Simulation summary

| formula | case | functional | remark | result |
|---|---|---|---|---|
| amorphous SiO2 surface model (OH coverage = 4.1 nm⁻²) | band of the bend of OH bonded to Si (the highest in wavenumber of 3 such; one mode per cell) at the reacting site before the step O-H* + (O)2Hf(C5H5)(NMe2)* → (O)3Hf(C5H5)* + HNMe2 (earlier: HfCp(NMe2)3 binds at O-H and loses NMe2 as HNMe2, then the grafted group loses NMe2 as HNMe2 to another O-H), 1.5 nm² supercell | PBEsol | not checked against measurements; one small patch, and a learned potential made the glass; rough, from few k-points | total in-plane IR intensity per cell (both components added) 82 km/mol |
| Si(110) covered with hydrogen except at the reacting site | band of the bend of SiH bonded to three Si (4 modes per cell) at the reacting site after the step SiH2Cl2(g) → SiH2Cl* + Cl* (at two bonded surface atoms (bare Si and bare Si)), 1.3 nm² supercell | PBEsol | not checked against measurements; the product may have lower forms | integrated IR absorption intensity per cell, polarised along the surface normal 1.9 km/mol |
| β-Si3N4(0001) with 6.0 NH2/nm² and 6.0 NH/nm² | band of the antisymmetric Si-Cl stretch of Cl bonded to Si (one mode per cell) at the reacting site after the step N-H* + SiHCl3 → N-SiHCl2* + HCl, 1.5 nm² supercell | PBEsol | not checked against measurements; the product may have lower forms; less sure, as it couples to atoms that were held | integrated IR absorption intensity per cell, polarised along the surface normal 20 km/mol |
| uncovered amorphous InGaZnO4 | band of the antisymmetric deformation of CH3 bonded to Ga (mixed with the antisymmetric deformation of CH3 bonded to Al; 2 modes per cell) at the reacting site before the step AlMe2* → AlMe* + Me* (earlier: AlMe3 monomer dissociates at its bond to Me), 1.2 nm² supercell | PBEsol | not checked against measurements; one small patch, and a learned potential made the glass; rough, from few k-points | total in-plane IR intensity per cell (both components added) 6.0 km/mol |
| amorphous Al2O3 surface model (OH coverage = 7.2 nm⁻²) | band of the bend of OH bonded to two Al (the highest in wavenumber of 3 such; 2 modes per cell) at the reacting site before the step O-H* + HfCl4 → O-HfCl3* + HCl, 1.1 nm² supercell | PBEsol | not checked against measurements; one small patch, and a learned potential made the glass; other bonds also changed, which the equation doesn't show | integrated IR absorption intensity per cell, polarised along the surface normal 30 km/mol |